Calculated properties

Crystal; Space group; Case; Theory; Remark; Configuration coordinate displacement ΔQ for the +2/+1 transition [amu^½ Å]; max. atomic displacement, +2/+1 [Å]
B4 zinc monoxide; -; As substitutional on Zn, net spin moment: 1 μB for charge +2, 0 μB for charge +1; hybrid DFT (HSE06); one charge is never the lowest (negative U); 6.80; 1.12
diamond cubic elemental silicon; Fd-3m; pair made of Pt at a substitutional site and Te at a substitutional site, net spin moment: 0 μB for charge +2, 1 μB for charge +1; hybrid DFT (HSE06); -; 1.98; 0.11